crystal & system & theory & remark & transition-state Cu–O bond length for the bond being broken [Å] & net atomic Bader charges summed over the adsorbate in the transition state [e] & zero-point energy correction to the forward activation energy [eV] \\
\hline
reaction Cu(acac)2* → Cu(acac)* + acac* on Al-terminated θ-CuAl2(001) precovered with 1.6 acac per nm² & 1.83 nm² cell, acac: acetylacetonate & rev-vdW-DF2 & the saddle has no imaginary mode on a rigid slab; the surface itself rearranges; the layer rearranges into a higher form than its reference, and a lower one may exist; the saddle is mainly another motion than the bond's breaking & 2.96 & -3.84 & -0.01 \\